Formula & System & Method & Remark & Result \\
\hline
the reaction Rh(CH2CHCH2)* + O* → Rh* + CH2CH(CH2)O* on Rh(100) & - & harmonic transition-state theory on optB88-vdW//rev-vdW-DF2 & the same calculation in rev-vdW-DF2 missed its lab check on barriers; the saddle is only one stage's, and another may be higher; DFT didn't follow the whole path & base-10 logarithm of the per-site forward rate constant in s⁻¹ at 200 °C and unit coverages -6.1; base-10 logarithm of the per-site forward rate constant in s⁻¹ at 300 °C and unit coverages -3.1; base-10 logarithm of the per-site forward rate constant in s⁻¹ at 400 °C and unit coverages -1.1; log10 of the site-normalized backward rate constant in s⁻¹ at unit coverages, 300 °C 3.3 \\
loss of cyclo[CCH2CH2CHCHCH2CH2CH] from adsorbed Ir(cyclo[CCH2CH2CHCHCH2CH2CH]), leaving adsorbed Ir and adsorbed cyclo[CCH2CH2CHCHCH2CH2CH], on iridium(111) covered beforehand with 3.9 N per nm² & 1.03 nm² of surface per periodic cell & harmonic transition-state theory on RPBE//rev-vdW-DF2 & a lower path may have been missed; DFT didn't follow the whole path; the saddle is mainly another motion than the bond's breaking & 200 °C forward rate constant, log10(k/s⁻¹) -21.2; 300 °C forward rate constant, log10(k/s⁻¹) -15.2; 400 °C forward rate constant, log10(k/s⁻¹) -10.9 \\